First-principles data

crystal	symmetry	system	method	remark	defect formation energy [eV]
orthorhombic AsSb3Sc4	Cmmm	neutral H interstitial (H_i), 32-atom simulation cell, with respect to the elemental phases	r2SCAN+D3(BJ)-ATM	-	1.01
Pt2Se3Te	-	neutral missing Pt atom (v_Pt) (next to 4 Se and 2 Te) in a sheet, 24-atom simulation cell, with respect to the elemental phases	rVV10	-	2.33
trigonal C6NbTa5	P-3m1	neutral missing Nb atom (v_Nb), 48-atom simulation cell, with respect to the elemental phases	BEEF-vdW	doubtful: it includes the strain energy of another functional's geometry	4.24
monoclinic AlGaMgO4	C2/m	neutral missing O atom (v_O) (next to 1 Al, 1 Ga and 2 Mg), 42-atom simulation cell, with respect to the elemental phases	DFT-r2SCAN	-	6.09
SrCaIr2Si2	P4mm	neutral Si vacancy (site 1 of 2), 24-atom cell, from the pure elements	DFT (LDA)	doubtful: it includes the strain energy of another functional's geometry	3.47
AsS6Sb3	-	neutral missing As atom (v_As) in a sheet, 40-atom simulation cell, with respect to the elemental phases	DFT-PBEsol	-	1.86
monoclinic As5Ga2In4P	C2	neutral missing Ga atom (v_Ga), 36-atom simulation cell, with respect to the elemental phases	DFT (LDA)	doubtful: it includes the strain energy of another functional's geometry	3.45
tetragonal CrPd6Pt	P4/mmm	neutral missing Pd atom (v_Pd) (site 2 of 2), 32-atom simulation cell, with respect to the elemental phases	DFT-r2SCAN	-	1.27
monoclinic AuCsSeTe2	C2/c	neutral missing Cs atom (v_Cs), 40-atom simulation cell, with respect to the elemental phases	DFT-HSE06	doubtful: it includes the strain energy of another functional's geometry	3.21
RuNiAl12	Amm2	neutral Al vacancy (next to 10 Al and 1 Ni), 42-atom cell, from the pure elements	PET-OMAD-S (machine-learned potential)	-	-0.11
orthorhombic B2MoSc	Amm2	neutral antisite Sc on the Mo sublattice (Sc_Mo), 28-atom simulation cell, with respect to the elemental phases	DFT-PBEsol	-	0.68
tetragonal Fe2Hf2Zn	P4/mbm	neutral missing Zn atom (v_Zn), 30-atom simulation cell, with respect to the elemental phases	N12	doubtful: it includes the strain energy of another functional's geometry	3.14
monoclinic BiLa2O5	C2	neutral missing La atom (v_La) (site 3 of 4), 32-atom simulation cell, with respect to the elemental phases	SevenNet-0 (machine-learned potential)	-	11.19
orthorhombic Ag14GaSn	Amm2	neutral missing Ag atom (v_Ag) (site 7 of 7), 32-atom simulation cell, with respect to the elemental phases	DFT-HSE06	doubtful: it includes the strain energy of another functional's geometry	0.68
trigonal Ga5In3S2Se6	P3m1	neutral missing In atom (v_In) (site 1 of 3), 48-atom simulation cell, with respect to the elemental phases	optB88-vdW	doubtful: it includes the strain energy of another functional's geometry	1.84
SrYAgSe3	C2/m	neutral Se interstitial, 36-atom cell, from the pure elements	PET-MAD-S 1.6 (machine-learned potential)	-	0.41
tetragonal Al4IrPt3Sr2	P-4m2	neutral Ir self-interstitial (Ir_i), 30-atom simulation cell, with respect to the elemental phases	DFT-r2SCAN	doubtful: a label or description may not fit the structure that was computed	1.85
In2Ga3As5	Cm	neutral Ga interstitial, 30-atom cell, from the pure elements	DFT-PBEsol	-	2.13
monoclinic Li3O4Ta	C2/m	neutral missing Ta atom (v_Ta), 48-atom simulation cell, with respect to the elemental phases	r2SCAN+D3(BJ)-ATM	-	17.20
cubic La4Rh3	I-43d	neutral Rh self-interstitial (Rh_i), supercell size: 28 atoms, chemical potential limit: Rh-rich	r2SCAN+SOC	doubtful: it includes the strain energy of another functional's geometry	0.11
V3Cr5	P4/mmm	neutral Cr vacancy (next to 8 V), 32-atom cell, Cr-rich	MS-PBEl	doubtful: it includes the strain energy of another functional's geometry	2.78
orthorhombic Hg3S2Se2Zn	Pmm2	neutral missing Se atom (v_Se), 32-atom simulation cell, with respect to the elemental phases	DFT-HSE06	doubtful: it includes the strain energy of another functional's geometry	1.61
tetragonal Al5Co2Ta	I4/mmm	neutral missing Co atom (v_Co), 40-atom simulation cell, with respect to the elemental phases	r2SCAN+rVV10	-	1.33
Gd2CuS2Te2O14	P-1	neutral O vacancy (site 3 of 7), 42-atom cell, from the pure elements	DFT-r2SCAN	-	3.21
Ta3W2Fe	P4/mmm	neutral W vacancy, 24-atom cell, from the pure elements	DFT-PBEsol	-	3.02
orthorhombic Ca2Cl5Rb	Immm	neutral Cu interstitial (Cu_i), 32-atom simulation cell, with respect to the elemental phases	DFT-r2SCAN	-	3.59
monoclinic Al5Cu7Zr	Cm	neutral missing Al atom (v_Al) (next to 4 Al, 6 Cu and 2 Zr), 26-atom simulation cell, with respect to the elemental phases	PET-OMat-S (machine-learned potential)	-	1.92
monoclinic Al2O6PbTi	C2/c	neutral missing Ti atom (v_Ti), 40-atom simulation cell, with respect to the elemental phases	DFT (LDA)	doubtful: it includes the strain energy of another functional's geometry	12.14
tetragonal Al2MnPdPt2Ti2	P-4m2	neutral missing Pt atom (v_Pt) (next to 4 Al, 4 Pd and 4 Ti), 32-atom simulation cell, with respect to the elemental phases	DFT-r2SCAN	doubtful: it includes the strain energy of another functional's geometry	2.17
monoclinic Al2AsGa2P3	C2	neutral missing Al atom (v_Al), 32-atom simulation cell, with respect to the elemental phases	DFT-HSE06	doubtful: it includes the strain energy of another functional's geometry	5.55
tetragonal AgAl7Ca2	P4mm	neutral missing Al atom (v_Al) (site 3 of 5), 40-atom simulation cell, with respect to the elemental phases	MACE-MPA-0 (machine-learned potential)	-	0.76
Al6NP4As	Pm	neutral Al vacancy (site 4 of 6), 48-atom cell, from the pure elements	DFT-r2SCAN	-	4.86